DFT results

Formula; Case; Functional; Result
TS4 of Si-O bond breaking in SiF₃-OSiH₃ (SiO₂ cluster model) by F⁻ anion in water; "6 further explicit waters, etchant at 1 mol/L, associative path; at this point: H transfer"; B3LYP-D4/C-PCM; "distance between the central Si and the leaving O 1.867 Å; modulus of the imaginary frequency ωi 550 1/cm"
second transition state in the aqueous cleavage of the Si-O bond of Si(CH2Cl)(CH3)2-OSiH3 (a cluster model of a silylated oxide or low-k film) by OH⁻; "3 further explicit waters, etchant at 1 mol/L, associative path; at this point: Si-O breaks"; B3LYP-D4/C-PCM; "distance between the central Si and the leaving O 2.511 Å; modulus of the imaginary frequency ωi 77 1/cm"
first transition state in the aqueous cleavage of the Si-O bond of Si(OH)3-OB(OH)2 (a cluster model of borosilicate glass) by OH⁻ with N(CH3)4⁺; "3 further explicit waters, etchant at 1 mol/L, its parts already together, associative path; at this point: Si-O forms and 2 H transfers"; B3LYP-D4/C-PCM; "distance between the central Si and the leaving O 1.713 Å; modulus of the imaginary frequency ωi 387 1/cm; incipient Si–O bond length 2.127 Å; angle between the forming bond and the leaving-group bond 176 °"
the first transition state in the aqueous cleavage of the Si-O bond of Si(CH=CH2)(CH3)2-OSiH3 (a cluster model of a silylated oxide or low-k film) by F⁻; "3 further explicit waters, etchant at 1 mol/L, associative path; at this point: Si-F forms"; B3LYP-D4/C-PCM; "distance between the central Si and the leaving O 1.747 Å; modulus of the imaginary frequency ωi 110 1/cm; incipient Si–F bond length 2.362 Å; angle between the forming bond and the leaving-group bond 173 °"
intermediate in the aqueous cleavage of the Si-O bond of Si(CH3)2-O in the ring Si(CH3)2O(SiH2O)2 (a cluster model of a low-k organosilicate) by HF2⁻; "3 further explicit waters, etchant at 1 mol/L, associative path; at this point: adduct"; B3LYP-D4/C-PCM; "distance between the central Si and the leaving O 1.715 Å; length of the new Si-F bond 1.927 Å; angle between the newly bound group and the leaving group at the reaction center 84 °"
second intermediate in the aqueous cleavage of the Si-O bond of Si(OH)3-OH by water (helped by F⁻); "3 further explicit waters, etchant at 1 mol/L, associative path; at this point: adduct"; B3LYP-D4/C-PCM; distance between the central Si and the leaving O 1.975 Å
third transition state in the aqueous cleavage of the Si-O bond of SiF3-OHf(OH)3 (a cluster model of a silicate of Hf) by F⁻; "3 further explicit waters, etchant at 1 mol/L, associative path; at this point: Si-O forms and H transfer"; B3LYP-D4/C-PCM; "distance between the central Si and the leaving O 1.706 Å; modulus of the imaginary frequency ωi 86 1/cm; incipient Si–O bond length 2.961 Å; angle between the forming bond and the leaving-group bond 73 °"
first transition state in the aqueous cleavage of the Si-O bond of Si(CF3)(OH)2-OSiH3 (a cluster model of a low-k film or a silane's monolayer) by acid hydrolysis with H3O⁺; "3 further explicit waters, etchant at 1 mol/L, associative path; at this point: Si-O forms"; B3LYP-D4/C-PCM; "distance between the central Si and the leaving O 1.612 Å; modulus of the imaginary frequency ωi 128 1/cm; incipient Si–O bond length 2.305 Å; angle between the forming bond and the leaving-group bond 83 °"